{"formula": "rhombohedral Sn₂SeS₃", "sg": "R3̄m", "xc": "rVV10", "highest phonon frequency at q = 0 for the cell used in the calculation [cm⁻¹]": 301.4, "enthalpy of mixing ΔH_mix from the R3̄m end members SnSe₂ and SnS₂ [meV atom⁻¹]": 4.746}
{"formula": "orthorhombic MnO", "sg": "Cmc2₁", "xc": "DFT-r2SCAN", "highest phonon frequency at q = 0 for the cell used in the calculation [cm⁻¹]": 498.6, "highest spin magnetic moment among all atomic sites [μB]": 4.079, "measured": "MnO (Fm-3m): ordered moment = 4.58 μB (for Mn)"}
{"formula": "cubic PdCu₄Sb", "sg": "F4̄3m", "case": "at a pressure of 4 GPa", "xc": "DFT-HSE06", "lowest zone-center optical phonon frequency (negative if imaginary) [cm⁻¹]": 40.40}
{"formula": "ScNbGe", "sg": "P4/nmm", "xc": "DFT (LDA)", "calculated E_g [eV]": 0.0}